Cd2SSe (P63mc); PBEsol; frequency of the lowest Γ-point optical mode (negative values denote imaginary frequencies) 27.92 cm^-1